Calculated properties

According to r2SCAN, SrCa3O4 (C2/m) has a B0 of 109 GPa. At the r²SCAN+rVV10 level, YVO3 (Pnma) shows a B0 of 204 GPa. At the r2SCAN level, V4W5Mo2 (C2/m) shows a B0 of 267 GPa. According to r2SCAN, Bi6MgO12 (R-3) has a B0 of 103 GPa. At the r2SCAN level, MgZnTeSe (P3m1) shows a B0 of 49 GPa. At the r²SCAN+rVV10 level, Ba4Nd4Zn3PtO15 (P63mc) shows a B0 of 115 GPa. According to r2SCAN, Ti4Zn3Al (Pmmm) has a B0 of 115 GPa. When MnSnO3 (perovskite structure, Pnma) is measured, the bulk modulus is 196 GPa (powder, isothermal, zero-pressure value from 7-20 GPa data, derivative assumed 4, static compression). According to r2SCAN, ilmenite-type manganese metastannate has a B0 of 161 GPa. At the r2SCAN level, Rh2SnAs (P-6m2) shows a B0 of 161 GPa. At the r2SCAN level, HfTi2N (Cmmm) shows a B0 of 157 GPa. At the r2SCAN level, Zr2TcIn (Fm-3m) shows a B0 of 142 GPa. According to r²SCAN+rVV10, Li4Hg3Pb (P4/mmm) has a B0 of 39 GPa. According to r2SCAN, Ca5Ge3 (I4/mcm) has a B0 of 41 GPa. According to r2SCAN, BaSrPb2O6 (Fm-3m) has a B0 of 125 GPa. At the r²SCAN+U+rVV10 level, Na2SO3 (sodium sulfite) (P-3) shows a B0 of 50 GPa. According to PBEsol, NaHf3N4 (P6_3/mmc) has a B0 of 163 GPa. At the r²SCAN+U level, MgCrO4 (magnesium chromate) (Cmcm) shows a B0 of 72 GPa. At the r2SCAN level, CaZnBi2 (I4/mmm) shows a B0 of 39 GPa. According to r2SCAN, K2Ca2Si2O7 (C2/m) has a B0 of 80 GPa. According to r²SCAN+rVV10, ZnSe2 (zinc diselenide) (P-42_1m) has a B0 of 28 GPa. At the r2SCAN level, PrCo12B6 (R-3m) shows a B0 of 212 GPa. At the r²SCAN+rVV10 level, AuGeAs (C2) shows a B0 of 80 GPa. At the r²SCAN+rVV10 level, BaTi4Se8 (R-3m) shows a B0 of 36 GPa. According to r2SCAN, TaCuSi (Pnma) has a B0 of 207 GPa. According to r2SCAN, MoNiB2 (Pnma) has a B0 of 306 GPa. According to r2SCAN, Sc2CoCuSn2 (P3m1) has a B0 of 88 GPa. According to r2SCAN, YAl3C3 (P6_3/mmc) has a B0 of 168 GPa. According to r2SCAN, VAlB4 (P6/mmm) has a B0 of 222 GPa. At the r2SCAN level, NaPbF3 (R3c) shows a B0 of 34 GPa. At the r2SCAN level, Pb3(BO3)2 (P-1) shows a B0 of 24 GPa. According to r²SCAN+rVV10, Ga4SbP3 (Amm2) has a B0 of 78 GPa. At the r2SCAN level, half-Heusler ScPtBi shows a B0 of 110 GPa.